r2SCAN with semicore states gives a Zn atom (bonded to 5 O at 1.91 to 2.39 Å) in a-In–Ga–Zn–O with cation ratio In:Ga:Zn = 2:1:3 (quenched sample no. 7, free of defects) (remark: such values missed their lab check; a learned potential made the glass) a C_Q (e²qQ/h) of ⁶⁷Zn of -20.0 MHz.